Computed values

| compound | system | theory | remark | coverage-induced change in adsorption energy from the clean surface (positive if weaker) [eV] |
|---|---|---|---|---|
| HCHO(ads) on Mo(110) with an initial EtCp coverage of 2.3 per nm² | in-plane cell area 1.75 nm² | optB88-vdW//rev-vdW-DF2 | the same calculation in rev-vdW-DF2 missed its lab check on clean surfaces; the clean surface's cell may differ in width | 0.02 |
| C2H5(ads) on Ir(111) with an initial EtCp coverage of 1.9 per nm² | in-plane cell area 1.61 nm² | RPBE//rev-vdW-DF2 | the same calculation in rev-vdW-DF2 missed its lab check on clean surfaces; the clean surface's cell may differ in width | -0.05 |
| HCOOH adsorbed on Ru(0001) precovered with 1.3 hfac per nm² | 1.59 nm² cell, hfac: hexafluoroacetylacetonate | optB88-vdW//rev-vdW-DF2 | the same calculation in rev-vdW-DF2 missed its lab check on clean surfaces; an adsorbed state may be short-lived; the clean surface's cell may differ in width | -0.36 |
| CH2OH/Rh(111) (methylcyclopentadienyl precoverage 1.9 nm⁻²) | in-plane cell area 1.57 nm² | optB88-vdW//rev-vdW-DF2 | the same calculation in rev-vdW-DF2 missed its lab check on clean surfaces; the clean surface's cell may differ in width | 0.09 |